First-principles data

Sn2FeTaO6 [P4/mmm]; PET-OMat-S (machine-learned potential) (remark: without LO-TO splitting); top zone-centre optical mode 708 cm^-1
MoMn6Co [P-6m2]; DFT (PBE) (remark: doubtful: it includes the strain energy of another functional's geometry); formation enthalpy 0.13 eV per atom
ordered Ge0.5Si0.5C [P6_3mc]; revPBE+D3; cell volume per atom 11.3 Å^3/atom
LaCrTeO6 [P-31m]; SCAN (remark: doubtful: it includes the strain energy of another functional's geometry); formation enthalpy -2.19 eV per atom
MnFeIr3Ni3 [P-4m2]; DFT (PBEsol); mass density 14.85 g/cm^3; ⟨dNN⟩ 2.550 Å; a 3.631 Å; length of lattice vector c 7.325 Å; average nearest-neighbor distance at the 12-coordinate Ir site 2.583 Å
ordered Hg0.5Zn0.5S0.875Se0.125 [P3m1], -1.5% uniaxial strain along [0001]; PET-OMat-S (machine-learned potential); softest optical mode frequency at q = 0 (negative if unstable) 19.36 cm^-1
Sc2PbSnO6 [R-3]; DFT (LDA); cell volume per atom 13.6 Å^3/atom
wurtzite AlN [P63mc]; DFT (r2SCAN); computed min. direct gap 4.532 eV; vs experimental value: band gap 6.28 eV (wurtzite, 300 K)
ordered AgSe0.5Te0.5 [R-3m]; PET-OMat-S (machine-learned potential); compression modulus 64 GPa
Cd2HgS2Se [P3m1]; PBE+D3(BJ); elastic stiffness constant C33 82.35 GPa; elastic stiffness constant C44 11.99 GPa; isotropic Poisson ratio (VRH) 0.377; polycrystalline longitudinal sound velocity 3.519 km s⁻¹; aggregate shear-wave velocity VS 1.565 km s⁻¹; θD from the mean sound velocity 175.5 K
ordered Zr0.5Ti0.5Si [P2_1/m], +3% biaxial strain in the (100) plane, other dimensions held; WC; electronic density of states near the Fermi level (within about 0.2 eV) 0.306 states/eV per atom
La2NiAlO6 [R-3]; DFT (PBEsol) (remark: doubtful: it includes the strain energy of another functional's geometry); formation enthalpy -2.74 eV per atom
Si2GeO6 [C222]; DFT (PBEsol); electron band mass 0.54 mₑ
tetragonal YOCl, +3% biaxial strain in the (001) plane; DFT (PBEsol); ε⊥ (normal to the (001) plane) -3.614 %
fcc Fe [Fm-3m]; DFT (LDA) (remark: not the ground state); net spin moment 0.00 μB per atom; vs experimental value: Fe (fcc, Fm-3m): saturation moment per atom 2.5 μB (film, metastable fcc, epitaxial, high-spin, lattice constant 3.65 A)
rutile TiO2 [P42/mnm]; PBEsol0; computed band gap 4.12 eV; vs experimental value: band gap 3.02 eV (rutile, indirect)
NbWS2Se2 [P-6m2], +2% biaxial strain in the (0001) plane, other dimensions held; PBE+D3(BJ); electronic density of states near the Fermi level (within about 0.2 eV) 0.515 states/eV per atom; E_strained − E_unstrained 10.80 meV/atom; half-trace of the in-plane stress tensor (compression negative) 4.490 GPa
MnP-type ZrTe [Pnma], +1% uniaxial strain along [100]; DFT (PBEsol); electronic density of states near the Fermi level (within about 0.2 eV) 0.400 states/eV per atom
YAs3O8 [Cm]; DFT (PBEsol); cell volume per atom 11.0 Å^3/atom
ScZrCo2In [Cmmm], at 7.5 GPa; DFT (LDA); a 9.567 Å; unit-cell edge length b 9.816 Å; length of lattice vector c 3.214 Å; mass density 8.118 g/cm^3; ⟨dNN⟩ 2.515 Å; largest Co–ligand distance in the first coordination shell 2.742 Å
ordered AlP0.2As0.8 [Cm]; DFT (r2SCAN); formation enthalpy -0.65 eV per atom
PdPb2Zn [Pmm2]; MACE-MPA-0 (machine-learned potential); cell volume per atom 24.1 Å^3/atom
AlGaNAs [Pm]; DFT (PBE); cell volume per atom 17.1 Å^3/atom
ordered PtSi0.75Ge0.25 [Pm], -1.5% biaxial strain in the (001) plane; DFT (r2SCAN); largest Pt–ligand distance in the first coordination shell 3.023 Å; ε⊥ (normal to the (001) plane) 1.460 %
In2CTe [R3m], +1% biaxial strain in the (0001) plane; DFT (PBE) (remark: without LO-TO splitting); top zone-centre optical mode 477 cm^-1
α-GeSe [Pnma], -1% biaxial strain in the (100) plane; rVV10; E_strained − E_unstrained 1.421 meV/atom; half-trace of the in-plane stress tensor (compression negative) -0.937 GPa
Pb2TiSnO6 [P4/mmm]; DFT (PBEsol); cell volume per atom 12.8 Å^3/atom
Mn2PCl [P-6m2], on the lattice of Mn2AsCl; DFT (LDA); largest local magnetic moment (spin contribution) 4.276 μ_B
ordered In0.75Ga0.25Se0.5S0.5 [P3m1], -3.6% biaxial strain in the (0001) plane; PBE+D3(BJ); ε⊥ (normal to the (0001) plane) 2.068 %
Ti2Pt2S4Te3Se, sheet; DFT (PBEsol) (remark: doubtful); WF 4.64 eV
ordered In0.5Ga1.5O3 [R3], +3% biaxial strain in the (0001) plane, other dimensions held; DFT (LDA); ⟨dNN⟩ 1.981 Å; shortest bond length from O to its first coordination sphere 1.953 Å; largest O–ligand distance in the first coordination shell 2.276 Å
Si2CGe [P3m1], -3.6% uniaxial strain along [0001]; DFT (r2SCAN); a 3.476 Å; length of lattice vector c 5.685 Å; mass density 3.930 g/cm^3; ⟨dNN⟩ 2.018 Å; shortest bond length from C to its first coordination sphere 1.881 Å; largest C–ligand distance in the first coordination shell 2.067 Å